{"compound": "diamond (C)", "system": "point defect Se(C), total magnetization (μB): 0 for q = +2, 1 for q = +1", "method": "DD-r2SCAN", "remark": "such values missed their lab check", "PL band width W(0 K) for hole capture by the +1 state [eV]": 0.41}